Calculated properties

interfacial Ru in the Ir(111)/Si3N4(0001) coincidence interface (beta polymorph of Si3N4), areal solute density 1/1.60 nm⁻², commensurate 25:3 surface cells, θ = 30°, ε(Si3N4) = 3.2%, 3.2%; PBEsol (remark: the same calculation in r2SCAN missed its lab check; an idealized interface, with no sites tried inside the Si3N4; the fracture surfaces are metastable); ΔW_sep per solute atom (Rice-Wang), solute on the Ir fracture surface, negative for embrittlement -0.02 eV
Rh-substituting Ag at the [001] symmetric tilt Σ5 (310) grain boundary in CsCl-type RhAl, solute concentration at the boundary of 1 atom/0.84 nm²; PBEsol (remark: not checked against measurements); Rice-Wang change in cleavage work per impurity atom (negative when embrittling), impurity at its minimum-energy site on either cleaved surface -1.14 eV
Pt at the Σ7 (21-30)[0001] symmetric tilt grain boundary in hcp Ru, one solute atom per 0.61 nm²; r2SCAN (remark: only its sign was checked against measurements; the host has moments that may be an artifact); Rice-Wang change in cleavage work per impurity atom (negative when embrittling), impurity at its minimum-energy site on either cleaved surface -0.41 eV; W_sep(segregated) − W_sep(clean), solute at the lowest-energy site on either fracture surface -0.11 J m⁻²
Mn substitution for Al at the Al-terminated θ-CuAl2(001) ∥ Ta-terminated WC-type TaN(0001) CSL interface, areal solute density 1/1.08 nm⁻², commensurate 3:15 surface cells, θ = 15°, ε(TaN) = 0.1%, -3.7%; RPBE (remark: the same calculation in r2SCAN missed its lab check; an idealized interface, with no sites tried inside the TaN; the fracture surfaces are metastable; the conductor would break within itself first); Rice-Wang embrittlement energy per solute atom, signed negative for embrittlers and positive for cohesion enhancers, solute ending up on the CuAl2 fracture surface -0.91 eV
Ti on the Co site at the CSL interface between Si-terminated CoSi2(111) and Ru(0001), areal solute density 1/0.86 nm⁻², commensurate 7:13 surface cells, θ = 5.2°, ε(Ru) = 2%, 2%; PBEsol (remark: the same calculation in r2SCAN missed its lab check; an idealized interface, with no sites tried inside the Ru; the conductor would break within itself first); ΔW_sep per solute atom (Rice-Wang), solute on the Ru fracture surface, negative for embrittlement 0.76 eV
Mo substituting for Al at the coincidence interface of NiAl(110) with O-terminated α-quartz SiO2(0001), one solute atom per 1.74 nm², matched at 15:8 surface cells, rotated by 30°, SiO2 strained by 2.9% and 0.8%; PBEsol (remark: the same calculation in r2SCAN missed its lab check; an idealized interface, with no sites tried inside the SiO2; the partner has distorted; the conductor would break within itself first; the fracture surfaces are metastable; the bare oxygen-rich face may have a lower form); Rice-Wang embrittlement energy per solute atom, signed negative for embrittlers and positive for cohesion enhancers, solute ending up on the NiAl fracture surface 0.05 eV
Co-for-Si substitution at the Σ5 (310)[001] STGB of fluorite NiSi2, solute concentration at the boundary of 1 atom/0.92 nm²; RPBE (remark: not checked against measurements; a lower, rearranged form isn't counted; the fracture surfaces are metastable; the cut leaves faces that lie above the crystal's plain ones); ΔW_sep per solute atom (Rice-Wang), as-cleaved solute site, negative for embrittlement 0.73 eV
Hf at the fcc Cu Σ17(410)[001] symmetric tilt grain boundary, solute concentration at the boundary of 1 atom/0.79 nm²; PBEsol (remark: only its sign in r2SCAN was checked against measurements); Rice-Wang change in cleavage work per impurity atom (negative when embrittling), impurity at its minimum-energy site on either cleaved surface 1.25 eV
Σ3 (111)[1-10] symmetric tilt grain boundary in CsCl-type NiAl with interstitial O, solute concentration at the boundary of 1 atom/0.57 nm²; r2SCAN (remark: not checked against measurements; the fracture surfaces are metastable); ΔW_sep per solute atom (Rice-Wang), as-cleaved solute site, negative for embrittlement -1.14 eV; W_sep(segregated) − W_sep(clean), as-cleaved solute position -0.32 J m⁻²; ΔEFS, interstitial solute from bulk NiAl to the cleaved surface, solute not relocated after cleavage (negative if bound) -2.55 eV
interstitial carbon at the coincidence boundary between IrAl(110) and the Ta-terminated (0001) surface of WC-type TaN, areal solute density 1/1.14 nm⁻², commensurate 9:16 surface cells, θ = 5.9°, ε(TaN) = -0.4%, -4.2%; RPBE (remark: the same calculation in r2SCAN missed its lab check; an idealized interface, with no sites tried inside the TaN; the conductor would break within itself first); Rice-Wang embrittlement energy per solute atom, signed negative for embrittlers and positive for cohesion enhancers, solute ending up on the IrAl fracture surface 0.56 eV
interfacial Ir in the Cu(111)/N-TiN(111) coincidence interface (N-terminated TiN), areal solute density 1/0.66 nm⁻², commensurate 4:3 surface cells, θ = 30°, ε(TiN) = -2.4%, -2.4%; RPBE (remark: the same calculation in r2SCAN missed its lab check; an idealized interface, with no sites tried inside the TiN); ΔW_sep per solute atom (Rice-Wang), solute on the Cu fracture surface, negative for embrittlement 0.15 eV
B at the coincidence-site interface joining Ir(111) to TiN(001), areal solute density 1/1.02 nm⁻², commensurate 16:11 surface cells, θ = 4.3°, ε(TiN) = 3.6%, 0.3%; RPBE (remark: the same calculation in r2SCAN missed its lab check; an idealized interface, with no sites tried inside the TiN); Rice-Wang embrittlement energy per solute atom, signed negative for embrittlers and positive for cohesion enhancers, solute ending up on the TiN fracture surface 3.10 eV